Calculated properties

aqueous conversion of [TiO(C4H6O5)(H2O)4]²⁺ (distorted octahedral, singlet, ligand bound by 1 carboxyl O, protonated at alcohol O and carboxyl O ×2) to [Ti(C4H5O5)(OH)(H2O)4]²⁺ (octahedral, singlet, ligand bound by 1 alcohol O, protonated at carboxyl O ×2), balanced by liquid water; ligand, in any protonation state: L-malate by PBE0-D3(BJ)/SMD//B3LYP-D4 with no outer waters (remark: not checked against measurements) => standard Gibbs energy change (ΔG°, 25 °C) -20.0 kJ/mol
aqueous conversion of [Mg(C6H5O7)(OH)(H2O)2]²⁻ (octahedral, singlet, ligand bound by 1 alcohol OH and 2 carboxyl O, protonated at coordinated alcohol O) to [Mg(C6H5O7)(OH)(H2O)]²⁻ (trigonal bipyramidal, singlet, ligand bound by 1 alcohol OH and 2 carboxyl O, protonated at coordinated alcohol O), balanced by liquid water; ligand, in any protonation state: citrate by ωB97M-V/SMD//B3LYP-D4 with no outer waters (remark: not checked against measurements) => standard Gibbs energy change (ΔG°, 25 °C) 7.6 kJ/mol
aqueous conversion of [RuO2(H2PO4)(OH)(H2O)] (trigonal bipyramidal, singlet, ligand bound by 1 phosphoryl O, protonated at phosphoryl O ×2) to [RuO(HPO4)(OH)2] (square pyramidal, singlet, ligand bound by 2 phosphoryl O, protonated at phosphoryl O), balanced by liquid water; ligand, in any protonation state: phosphate by LC-ωPBE-D3(BJ)/SMD//B3LYP-D4 with no outer waters (remark: not checked against measurements; a closed shell was kept, though an open one is lower) => standard Gibbs energy change (ΔG°, 25 °C) 5.5 kJ/mol
aqueous conversion of [MnI(H2O)5]⁺ (octahedral, sextet) to [MnI(H2O)4]⁺ (trigonal bipyramidal, sextet), mass-balanced with liquid-phase water by ωB97M-V/SMD//B3LYP-D4 with no outer waters (remark: not checked against measurements) => standard Gibbs energy change (ΔG°, 25 °C) 13.2 kJ/mol
the aqueous conversion of [Ce(C2H3O2)2(H2O)6]²⁺ (bicapped square antiprismatic, singlet, ligand bound by 4 carboxyl O) to [Ce(C2H3O2)2(H2O)6]²⁺ (dodecahedral, singlet, ligand bound by 2 carboxyl O), ligand, in any protonation state: acetate by LC-ωPBE-D3(BJ)/SMD//B3LYP-D4 with no outer waters (remark: not checked against measurements) => standard Gibbs energy change (ΔG°, 25 °C) -2.5 kJ/mol
aqueous conversion of [Co(C6H6O7)(H2O)3]⁺ (octahedral, singlet, ligand bound by 1 alcohol OH and 2 carboxyl O, protonated at carboxyl O and coordinated alcohol O) to [Co(C6H7O7)(OH)(H2O)2]⁺ (octahedral, quintet, ligand bound by 1 alcohol OH and 2 carboxyl O, protonated at carboxyl O ×2 and coordinated alcohol O), balanced by liquid water; ligand, in any protonation state: citrate by r²SCAN-D4/SMD//B3LYP-D4 with no outer waters (remark: not checked against measurements; a species may have a lower form) => standard Gibbs energy change (ΔG°, 25 °C) 63.9 kJ/mol
the aqueous conversion of [Ce(H3SiO4)2(H2O)6]⁺ (square antiprismatic, doublet, ligand bound by 2 O, protonated at O ×6) to [Ce(H3SiO4)2(H2O)5]⁺ (capped trigonal prismatic, doublet, ligand bound by 2 O, protonated at O ×6), balanced by liquid water; ligand, in any protonation state: silicate by r²SCAN-D4/SMD//B3LYP-D4 with no outer waters (remark: not checked against measurements; Ce's f orbital was held fixed, which can move it by several kJ/mol) => standard Gibbs energy change (ΔG°, 25 °C) -1.9 kJ/mol
aqueous conversion of [WF2(OH)3(H2O)]⁻ (octahedral, triplet) to [WOF2(OH)]⁻ (square planar, singlet), mass-balanced with liquid-phase water by LC-ωPBE-D3(BJ)/SMD//B3LYP-D4 with no outer waters (remark: not checked against measurements) => standard Gibbs energy change (ΔG°, 25 °C) 52.8 kJ/mol
aqueous conversion of [Hf(HPO4)(OH)(H2O)4]⁺ (pentagonal bipyramidal, singlet, ligand bound by 2 phosphoryl O, protonated at phosphoryl O) to [Hf(H2PO4)(OH)2(H2O)4]⁺ (pentagonal bipyramidal, singlet, ligand bound by 1 phosphoryl O, protonated at phosphoryl O ×2), balanced by liquid water; ligand, in any protonation state: phosphate by PBE0-D3(BJ)/SMD//B3LYP-D4 with no outer waters (remark: not checked against measurements) => standard Gibbs energy change (ΔG°, 25 °C) 13.1 kJ/mol
aqueous conversion of [Mo(C2H3O2)(OH)3(H2O)2] (distorted octahedral, triplet, ligand bound by 1 carboxyl O) to [Mo(C2H3O2)(OH)3(H2O)] (trigonal bipyramidal, triplet, ligand bound by 1 carboxyl O), balanced by liquid water; ligand, in any protonation state: acetate by r²SCAN-D4/SMD//B3LYP-D4 with no outer waters (remark: not checked against measurements) => standard Gibbs energy change (ΔG°, 25 °C) 0.5 kJ/mol
aqueous conversion of [Zr(C7H5O3)(OH)3(H2O)2] (distorted octahedral, singlet, ligand bound by 1 carboxyl O, protonated at phenolic O) to [Zr(C7H5O3)(OH)3(H2O)] (octahedral, singlet, ligand bound by 1 carboxyl O and 1 phenolic O, protonated at carboxyl O), balanced by liquid water; ligand, in any protonation state: salicylate by PBE0-D3(BJ)/SMD//B3LYP-D4 with no outer waters (remark: not checked against measurements) => standard Gibbs energy change (ΔG°, 25 °C) 7.6 kJ/mol
aqueous conversion of [TeO(C3H2O4)(OH)4]²⁻ (octahedral, singlet, ligand bound by 1 carboxyl O) to [TeO2(C3H2O4)(OH)2]²⁻ (octahedral, singlet, ligand bound by 2 carboxyl O), balanced by liquid water; ligand, in any protonation state: malonate by r²SCAN-D4/SMD//B3LYP-D4 with no outer waters (remark: not checked against measurements) => standard Gibbs energy change (ΔG°, 25 °C) 19.3 kJ/mol